Calculated properties

| Formula | Space group | System | Functional | Remark | Calculated G0W0 direct quasiparticle gap [eV] |
|---|---|---|---|---|---|
| pseudowollastonite-type SrGeO₃ | No. 15 | gap: G0W0 | G₀W₀@r²SCAN | - | 6.49 |
| PrLuO₃ perovskite | - | - | G₀W₀@r²SCAN | 4f levels left out | 6.88 |